formula & system & functional & remark & Bader charge of the Ca atom [e] & total Bader charge of the ligands [e] & Δz(Ca), outward positive [Å] & length of the shortest bond between Ca and a surface atom [Å] & number of unbroken bonds between the Ca atom and the surface \\
\hline
CaF2 (111) surface & top Ca atom (originally bonded to 7 F) carrying 2 Br (the surface has 2 F fewer), in-plane supercell area: 1.52 nm2 & r2SCAN+rVV10 & a state may be metastable & 1.65 & -1.58 & 0.04 & 2.27 & 5 \\